Formula	Space group	Method	Result
TiTaC2	R-3m	PBE	ρ 9.791 g/cc; mean nearest-neighbor separation 2.199 angstrom; length of lattice vector a 3.123 angstrom; length of lattice vector c 30.46 angstrom; Ti-site bond length averaged over the 6 nearest neighbours 2.192 angstrom
ordered Ga0.75Al0.25Sb	#25	PBEsol	ρ 5.218 g/cc; mean nearest-neighbor separation 2.650 angstrom; length of lattice vector a 4.341 angstrom; unit-cell parameter b 8.682 angstrom; length of lattice vector c 6.108 angstrom; Sb-site bond length averaged over the 4 nearest neighbours 2.654 angstrom
ZrW3C2	#194	PBEsol	ρ 13.87 g/cc; mean nearest-neighbor separation 2.270 angstrom; length of lattice vector a 3.033 angstrom; length of lattice vector c 20.05 angstrom; Zr-site bond length averaged over the 12 nearest neighbours 3.063 angstrom
Ag2In	#194	PBE	ρ 9.253 g/cc; mean nearest-neighbor separation 2.838 angstrom; length of lattice vector a 4.836 angstrom; length of lattice vector c 5.857 angstrom; mean distance between the Ag site and its first-shell neighbors 3.074 angstrom